DFT results

At the r2SCAN level, RuNi2Cu3 in Pm shows a D(E) averaged from about 0.4 eV below to about 0.4 eV above EF of 0.957 states/eV per atom.